Computed values

r2SCAN with HSE06 band edges gives the ZnO(101̄0)/PdTe₂ interface (remark: this method failed its lab check) an electron barrier of 0.83 eV and a hole barrier of 1.67 eV.

r2SCAN+rVV10 predicts that CdO(100) on SrIn₂O₄(001) has a work of separation of 1.44 J/m², a shortest distance across of 2.23 Å and an interface dipole of -0.64 eV.